First-principles data

1. HfZrO4 (HZO) (space group Cmmm), Pd replacing Hf: DD-RSH-CAM (remark: this charge state isn't settled) shortest Pd–O separation, defect charge +2 1.95 angstrom, magnitude of the Pd displacement from its lattice site for defect charge +2 0.19 angstrom, shortest Pd–O separation, defect charge +1 1.96 angstrom, magnitude of the Pd displacement from its lattice site for defect charge +1 0.05 angstrom
2. wurtzite beryllium oxide, Pd replacing Be: HSE06 (remark: this charge state isn't settled) shortest Pd–O separation, defect charge +2 1.93 angstrom, magnitude of the Pd displacement from its lattice site for defect charge +2 0.23 angstrom, shortest Pd–O separation, defect charge +1 1.95 angstrom, magnitude of the Pd displacement from its lattice site for defect charge +1 0.29 angstrom, shortest Pd–O separation, defect charge 0 2.01 angstrom, magnitude of the Pd displacement from its lattice site for defect charge 0 0.16 angstrom
3. MgZnO2 (space group Pmc21), Pd on Zn's site, an ordered alloy: HSE06 shortest Pd–O separation, defect charge +2 1.99 angstrom, magnitude of the Pd displacement from its lattice site for defect charge +2 0.29 angstrom, shortest Pd–O separation, defect charge +1 2.03 angstrom, magnitude of the Pd displacement from its lattice site for defect charge +1 0.07 angstrom, shortest Pd–O separation, defect charge 0 2.12 angstrom, magnitude of the Pd displacement from its lattice site for defect charge 0 0.15 angstrom